Computed values

1. diamond (C), B substitutional, charge state -1, free-carrier scattering neglected, defect concentration 1 × 10²⁰ cm⁻³: PBEsol (partly with r²SCAN force constants) + T-matrix and Boltzmann transport (remark: the same calculation in r2SCAN missed its lab check on dopants that give free carriers) mean phonon-defect scattering rate (4 THz) 0.0064 ns⁻¹, mean phonon-defect scattering rate (6 THz) 0.032 ns⁻¹, mean phonon-defect scattering rate (8 THz) 0.11 ns⁻¹, mean phonon-defect scattering rate (12 THz) 0.67 ns⁻¹, mean phonon-defect scattering rate (16 THz) 4.9 ns⁻¹, mean phonon-defect scattering rate (24 THz) 8.6 ns⁻¹
2. Mo$_{3}$Al (Pm$\bar{3}$n, #223), unsupported (100) film with a thickness of 0.68 nm, made, slab of 5 atomic layers with two Al/Mo-terminated surfaces, conduction at 300 K along the in-plane <100> axis of higher conductivity: RPBE on rescaled r²SCAN geometries (remark: not checked against measurements; functionals differ widely on its moments) ballistic conductance per width 7.44 G₀/nm, ballistic conductance per cross-sectional area 0.840 ×10¹⁵ S/m², ratio to the bulk's ballistic conductance per area 1.49, ratio to the bulk's conductivity (at the same constant relaxation time) 1.62
3. BaPd$_{2}$As$_{2}$ (P4/mmm, #123), after r2SCAN structural relaxation: r²SCAN + SOC + Boltzmann transport with a constant mean free path (remark: the same calculation in r2SCAN missed its lab check) ordinary weak-field Hall coefficient at 295 K (negative if electron-like) (field along a) 2.45 ×10⁻¹⁰ m³/C, ordinary weak-field Hall coefficient at 295 K (negative if electron-like) (field along c) 0.056 ×10⁻¹⁰ m³/C, ordinary weak-field Hall coefficient at 295 K (negative if electron-like) (averaged over directions) 1.65 ×10⁻¹⁰ m³/C
4. a-SiO$_{2}$ surface with OH coverage of 4.1 nm⁻², etch step (*O)2SiF2 + CH3F(g) → (*O)SiF3 + *OCH3 (CH3F breaking the Si-O back bond; once the site has reacted with 1 HF), attack on the 1.61 Å bond of the Si with pre-reaction bonds to F (1.57, 1.58 Å) and O (1.60, 1.61 Å), in a cell of 1.45 nm²: transition-state theory on r²SCAN+rVV10 (remark: this method missed its lab check on barriers; one patch of a glass that a learned potential made; one site of one small amorphous model; the surface is metastable, as it has a lower form) log10 of the rate of crossing the barrier in s⁻¹ (from the gas at 1 Torr, per free site, 25 °C) -30.5, log10 of the rate of crossing the barrier in s⁻¹ (from the gas at 1 Torr, per free site, 250 °C) -16.7, log10 of the rate of crossing the barrier in s⁻¹ (from the gas at 1 Torr, per free site, 600 °C) -9.1, log10 of the rate constant of crossing the barrier in s⁻¹ (from the adsorbed state, 25 °C) -26.6, log10 of the rate constant of crossing the barrier in s⁻¹ (from the adsorbed state, 250 °C) -10.4, log10 of the rate constant of crossing the barrier in s⁻¹ (from the adsorbed state, 600 °C) -1.6
5. the gas-phase dissociation HCOOMe → OCH3 + HCO, parent molecule: methyl formate: PBE0-D3(BJ)//ωB97X-D3(BJ) (remark: not checked against measurements) bond dissociation energy at 0 K 4.14 eV
6. electron-impact ion-pair formation from gas-phase FeOF$_{2}$ giving FeOF⁺ and F⁻: CCSD(T)//ωB97X-D3(BJ) (remark: not checked against measurements; some of this molecule's thresholds have a large triples correction; a ground state's spin is unsure; spin-contaminated) thermochemical threshold energy at 0 K 10.97 eV
7. BBr* + * → B* + Br* on Mo(110), with * a surface site: optB88-vdW//rev-vdW-DF2 (remark: the same calculation in rev-vdW-DF2 missed its lab check) activation barrier from the adsorbed reactant 0.10 eV
8. tetragonal Mo$_{5}$Si$_{3}$ (I4/mcm, #140), monocrystalline with (001) top facet, current flow in the plane of that facet and normal to [100], zero surface specularity: r²SCAN + a Boltzmann size-effect model (remark: not checked against measurements; its bulk resistivity comes from a calculation that missed its lab check) square-wire resistivity at 295 K (5 nm wide) 73.2 μΩ cm, square-wire resistivity at 295 K (10 nm wide) 55.5 μΩ cm, square-wire resistivity at 295 K (20 nm wide) 47.1 μΩ cm
9. interstitial oxygen just below the Ni/Si-terminated (111) surface of NiSi, axes b < a < c, the most weakly bound atom of an adsorbed layer of 10.4 O atoms/nm² (8 per cell), with the others left on the surface, most stable site 2.15 to 4.3 Å deep: RPBE on rescaled rev-vdW-DF2 geometries (remark: the same calculation in rev-vdW-DF2 missed its lab check on pure metals; the layer reconstructs the surface, and other reconstructions may be lower) energy relative to O on the surface 2.40 eV
10. arsenic dangling bond backed by two gallium atoms in the vicinity of the interface of Al$_{2}$O$_{3}$ with arsenic-terminated GaAs(001), 0.7 Å into the GaAs from interface 1, the upper As-terminated (001) face of GaAs against Al2O3, total charge 0, reaction: among the atoms of As• + H2O, a step that breaks O-H and forms As-H and Al-O: HISS (remark: one path at one site in one model; a more direct path may be much lower; not checked against measurements) energy of the transition state relative to the neutral dangling bond alone and H2O in the gas -0.29 eV
11. amorphous mixed oxide of indium, gallium and zinc in the atomic proportions 5:1:3, In atom (bonded to 5 O; 3.00 Å from the defect) at interstitial H (charge -1; as a hydroxyl; nearest metals Zn at 2.7 Å, In at 2.8 Å, In at 2.8 Å, In at 2.8 Å and Zn at 2.9 Å): r2SCAN (remark: such values missed their lab check, which had only other elements; a learned potential made the glass; it may ionize in a larger cell; metals trap two of the electrons, and in HSE06 such forms are almost never as stable as charge +1; includes a lasting rearrangement of the glass) quadrupole coupling C_Q of ¹¹⁵In -162 MHz, field-gradient asymmetry η 0.52
12. antipolar orthorhombic (Pbca) ZrO$_{2}$ doped with 3.12 cat.% Sr, charge-compensated by oxygen vacancies on 1.56% of the O sites, epitaxially strained to the (111) plane of the polar phase at -3% biaxial strain, in its own lowest-energy orientation, single Zr$_{31}$SrO$_{63}$ SQS: r²SCAN+rVV10 (remark: not checked against measurements) energy relative to the polar Pca21 film -27.3 meV per formula unit
13. gas-phase reaction HfCl(OH)3 → Hf(OH)3 + Cl: a collision-limit estimate on r²SCAN-D4//PBE0-D3(BJ) (remark: not checked against measurements) log10 of an upper bound on the high-pressure rate constant in s⁻¹ (200 °C) -40.4, log10 of an upper bound on the high-pressure rate constant in s⁻¹ (300 °C) -30.5, log10 of an upper bound on the high-pressure rate constant in s⁻¹ (400 °C) -23.6
14. HfBr$_{4}$ on the bare tungsten (110) surface, coverage 0.88 × 10¹⁴ cm⁻², molecular state: r²SCAN+rVV10 (remark: this method missed its lab check; at best metastable, as a reacted form is lower in r2SCAN+rVV10) adsorption energy (negative if bound) -3.64 eV
15. IrO$_{2}$ (P4$_{2}$/mnm, #136), Cu-for-Ir substitution, element-rich limits at μ$_{i}$ = μ$_{i}$(pure element) or where a vacancy formation energy reaches zero, other compounds neglected: PBEsol on r²SCAN geometries (remark: not checked against measurements; a structure wasn't relaxed in its final electronic state) solution energy (Ir-rich, Cu from bulk Cu) 0.91 eV, solution energy (O-rich, Cu from bulk Cu) -1.75 eV
16. amorphous mixed oxide of indium, gallium and zinc in the atomic proportions 3:1:2, O atom (bonded to 1 In, 1 Ga and 1 Zn; 3.92 Å from the defect) at interstitial H (charge -1; as a hydroxyl; nearest metals In at 2.6 Å, In at 2.7 Å, In at 3.0 Å, In at 3.0 Å and In at 3.1 Å): r2SCAN (remark: not checked against measurements; a learned potential made the glass; the structure isn't a minimum in HSE06; it may ionize in a larger cell; metals trap two of the electrons, and in HSE06 such forms are almost never as stable as charge +1; includes a lasting rearrangement of the glass; without the cell's charged background, about 0.2 eV higher per unit of positive charge; with the core hole its sign may differ) initial-state O 1s binding-energy shift (relative to its element's mean in the defect-free film) -0.16 eV, initial-state O 1s binding-energy shift (relative to the same atom without the defect) -0.24 eV
17. CuAu-I ordered In$_{0.5}$Ga$_{0.5}$As, Ir-for-Ga substitution, spin magnetic moments of 0 and 1 μB in charge states +2 and +1, respectively: HSE06 (remark: from an extrapolated curve; such barriers missed their lab check, and real ones can be far lower) classical capture barrier from the configuration-coordinate curves (electron capture at charge +2) 0.29 eV
18. atomic Ni adsorbed on Al/Ni-terminated NiAl(110) precovered with 6.4 O per nm², simulation cell of 0.94 nm² in the surface plane: rev-vdW-DF2 (remark: this method missed its lab check on clean surfaces; the search may have missed a lower arrangement of the layer) formation energy (against Ni(s)) 1.03 eV, change in adsorption energy from the clean surface (positive if weaker) 0.07 eV
19. gas-phase reaction SiMe(NMe2)3 + NH3 → SiMe(NH2)(NMe2)2 + HNMe2: r²SCAN-D4//PBE0-D3(BJ) (remark: not checked against measurements; the barrier from the reactants' complex may be much higher) activation enthalpy at 298 K (one step, from separated reactants) 138.0 kJ/mol
20. a-Si$_{3}$N$_{4}$ with 4.3 NH$_{2}$/nm² and 4.3 NH/nm², reaction N-H* + Ru(tmm)(CO)3 → N-Ru(CO)3(tmm·H)* (Ru(tmm)(CO)3 = tricarbonyl(trimethylenemethane)ruthenium) at a full inhibitor layer of HCOOH (bound by HCOOH + NH2* → CHO2* + NH3; 4.3 per nm²), less one molecule per cell,, 1.16 nm² slab cell, gas phase at 10 Pa: transition-state theory on ωB97M-V//r²SCAN+rVV10 (remark: not checked against measurements; from a constrained structure, not a true saddle; its edge-sharing tetrahedra may be unusually reactive; one patch of a glass that a learned potential made; the product can fall back, so it assumes a further step that takes 1 s; the slab has a lower form; the true top may be higher; with estimated vibrations) log10 of the net rate per site in s⁻¹, ignoring competing reactions (150 °C) -11.9, log10 of the net rate per site in s⁻¹, ignoring competing reactions (250 °C) -12.1, log10 of the net rate per site in s⁻¹, ignoring competing reactions (350 °C) -12.4
21. Mo3B2 (P4/mbm), (001) top surface, current in that plane and perpendicular to [100], single crystal with fully diffuse surfaces: r²SCAN + a Boltzmann size-effect model (remark: not checked against measurements; its bulk resistivity comes from a calculation that missed its lab check) square-wire resistivity at 295 K (5 nm wide) 35.3 μΩ cm, square-wire resistivity at 295 K (10 nm wide) 26.8 μΩ cm, square-wire resistivity at 295 K (20 nm wide) 22.7 μΩ cm
22. wurtzite Al0.75Sc0.25N with La on 8.33% of the cation sites, (0001) film at 0% biaxial strain, one quasi-random Al32Sc12La4N48 cell: r²SCAN+rVV10 effective coordination number of N 3.6, mean bond length of N 1.951 Å
23. Ir(111) surface with a 1/4 ML (2×2) oxygen overlayer in fcc hollow sites, Zr atom (bonded to 4 N, and to O and Ir of the surface) of intact adsorbed Zr(NMe2)4, adsorbate coverage of 0.98 per nm²: r²SCAN ΔSCF on r²SCAN+rVV10 geometries (remark: not checked against measurements; less sure for a transition metal in a compound) core-level Zr 3d5/2 binding-energy shift (relative to Zr bonded to 4 N in gaseous Zr(NMe2)4, after adding the adsorbate-free surface's work function) 0.63 eV, initial-state part of the Zr 3d5/2 shift (relative to Zr bonded to 4 N in gaseous Zr(NMe2)4, after adding the adsorbate-free surface's work function) 2.71 eV, final-state (screening) part of the Zr 3d5/2 shift (relative to Zr bonded to 4 N in gaseous Zr(NMe2)4, after adding the adsorbate-free surface's work function) -2.08 eV
24. β-Ga2O3 (C2/m) with Cl on 1.11% of the O sites (6.3×10²⁰ cm⁻³), periodic array of neutral dopants, site beside 3 Ga (1 of them tetrahedral), at the undoped r2SCAN lattice, no spin-orbit coupling: r2SCAN (remark: not checked against measurements) Fermi level above the conduction band edge (undoped host with as many electrons in rigid bands) 0.838 eV, density of states at the Fermi level (undoped host with as many electrons in rigid bands) 1.4e+21 per eV per cm³
25. interstitial O atom in the vicinity of the a-HfO$_{2}$/a-In$_{3}$GaZn$_{2}$O$_{8}$ interface, a-HfO$_{2}$ side, 5.9 Å from interface 1, nearest neighbors 2 Hf and 1 O (q = +2), 3 Hf (q = -2): r2SCAN (remark: one site in one model; the same calculation in HSE06 missed its lab check) effective correlation energy U (charge 0) 2.89 eV
26. AbA/CaC/BcB/CbC-stacked 4-layer WS$_{2}$, stacking listed bottom to top, anions in uppercase: HSE06 on r²SCAN+rVV10 geometries (remark: not checked against measurements) calculated band gap 1.7 eV
27. gas-phase dissociative ionization e⁻ + SiF(OEt) → Si(OEt)⁺ + F + 2 e⁻: r²SCAN-D4//ωB97X-D3(BJ) (remark: not checked against measurements) thermochemical threshold energy at 0 K 12.64 eV
28. hydroxylated (0001) surface of wurtzite ZnO with 5.6 bridging OH groups per nm², surface O atom (bonded to H and 2 Zn; 0.2 Å above the adsorbate-free surface's top heavy atom) beside the adsorbed product of the step O-GaEt2* + H2O → O-GaEt(OH)* + C2H6 (earlier: GaEt3 binds at O-H and loses Et as C2H6), adsorbate coverage of 0.92 per nm²: HSE06 ΔSCF on r²SCAN+rVV10 geometries (remark: its lab check passed, but had no case like this; the slab has an unscreened polarization field; the slab's own field lowers the top's lines by roughly 0.2 eV against the substrate's; the product may have lower forms) core-level O 1s binding energy (from the vacuum level of the adsorbate-free surface, calibrated to one measured line) 534.47 eV, core-level O 1s binding-energy shift (relative to the substrate's own line) 1.35 eV
29. pristine TiN(100), reaction Mo(NtBu)2(NMe2)2 → Mo(NtBu)2(NMe2)* + NMe2* (Mo(NtBu)2(NMe2)2 = bis(tert-butylimido)bis(dimethylamido)molybdenum) at a full inhibitor layer of trimethoxy(propyl)silane (bound by Si(nPr)(OMe)3 → SiC5H13O2* + CH3O*; 1.7 per nm²), 1.78 nm² slab cell, gas phase at 10 Pa: transition-state theory on r²SCAN+rVV10 (remark: not checked against measurements; its electronic state is in doubt; with estimated vibrations) log10 of the prefactor of the reaction from the adsorbed state in s⁻¹ (250 °C) 8.6, log10 of the rate constant of the reaction from the adsorbed state in s⁻¹ (250 °C) -10.7
30. InGaZnO$_{4}$ (R3m) doped with zirconium to 4.9×10²⁰ atoms/cm³ (4% of the gallium sites), Ga/Zn layer-ordered crystal, periodic neutral dopants, pristine r2SCAN cell, no SOC: TASK on r²SCAN geometries (remark: not checked against measurements) dopant scattering potential for electrons (rms matrix element times cell volume, between states 0.50 Å⁻¹ apart and 0.80 eV from the band edge) 20 eV Å³
31. bare Ru(0001), reaction C4H7O* + H2 → butanal + H* at a full inhibitor layer of butanal (bound by butanal → C4H7O* + ½ H2; 3.8 per nm²), 1.57 nm² cell, gas at 10 Pa: transition-state theory on optB88-vdW//r²SCAN+rVV10 (remark: r2SCAN+rVV10 missed its lab check on layers' densities and losses; includes a rearrangement of the surface; the adsorbed molecule has a nearly broken bond; the loss may only thin the layer; with estimated vibrations) log10 of the net rate per site in s⁻¹, ignoring competing reactions (150 °C) -2.0, log10 of the net rate per site in s⁻¹, ignoring competing reactions (250 °C) 0.0, log10 of the net rate per site in s⁻¹, ignoring competing reactions (350 °C) 1.3, log10 of the net rate per site in s⁻¹, ignoring competing reactions (450 °C) 2.1
32. a-TiO$_{2}$ with a surface OH coverage of 4.1 per nm², inhibitor layer of ethanol (bound by EtOH + OH* → C2H5O* + H2O), lateral cell area: 1.46 nm²: ωB97M-V//r²SCAN+rVV10 (remark: r2SCAN+rVV10 missed its lab check on layers' densities and losses; one patch of a glass that a learned potential made; sensitive to the site) reaction energy per added molecule (from 0 to 0.7 per nm²) -0.40 eV, reaction energy per added molecule (from 0.7 to 1.4 per nm²) -0.36 eV, reaction energy per added molecule (from 1.4 to 2 per nm²) -0.22 eV, reaction energy per added molecule (from 2 to 2.7 per nm²) -0.02 eV, reaction energy per added molecule (from 2.7 to 3.4 per nm²) 0.02 eV, reaction energy per added molecule (from 3.4 to 4.1 per nm²) 0.07 eV